Simulation summary

Calculations on an O atom (neighbours In at 2.06 Å (which has 5 O), In at 2.06 Å (5 O), In at 2.10 Å (5 O); 3.3 Å from the defect) at an O vacancy (charge 0; the missing O was bonded to 2 In and 1 Ga; nearest metals Ga at 1.6 Å, In at 1.7 Å, In at 2.5 Å, In at 3.5 Å and In at 3.5 Å) in non-crystalline InGaZnO₄ formed by cooling at 270 kelvin per picosecond with LAK ΔSCF on r2SCAN geometries (remark: not checked against measurements; a learned potential made the glass) yield an O 1s core-level shift (CLS) from the mean O binding energy in the pristine film of -0.47 eV.

With HSE06 ΔSCF on r2SCAN geometries, we obtain for an O atom (neighbours Zn at 1.93 Å (which has 4 O), Ga at 1.96 Å (4 O), In at 2.14 Å (5 O), In at 2.58 Å (6 O); 2.04 Å from the defect) at an O vacancy holding one H (charge -1; as H on metal; the missing O was bonded to 1 In, 2 Ga and 1 Zn; nearest metals Ga at 1.8 Å, In at 2.0 Å, In at 2.2 Å, Zn at 2.5 Å and In at 3.2 Å) in amorphous In-Ga-Zn oxide (In:Ga:Zn = 1:2:1) (remark: not checked against measurements; a learned potential made the glass; the structure isn't a minimum in HSE06; metals trap two of the electrons, and in HSE06 such forms are almost never as stable as charge +1; without the cell's charged background, about 0.2 eV higher per unit of positive charge) an O 1s core-level shift (CLS) from the mean O binding energy in the pristine film of -1.02 eV.

Calculations on an O atom (neighbours In at 2.06 Å (which has 5 O), In at 2.09 Å (5 O), In at 2.15 Å (5 O)) in amorphous indium gallium zinc oxide with an atomic ratio of In:Ga:Zn = 3:1:1 (quenched structure 1, no defects) with HSE06 ΔSCF on r2SCAN geometries (remark: not checked against measurements; a learned potential made the glass) yield an O 1s core-level shift (CLS) from the mean O binding energy in the pristine film of -0.03 eV.

With HSE06 ΔSCF, we obtain for an O atom (bonded to 2 Si at 1.62 to 1.63 Å with an angle of 132°; 4.6 Å into the amorphous Si4O5N2 from the interface) in a stack of Si(001)–Si₄O₅N₂ interface (remark: atoms' shifts narrowly missed their lab check; one small model of the interface) an O 1s core-level shift with respect to the mean binding energy in the a-Si₄O₅N₂ interior of -0.01 eV.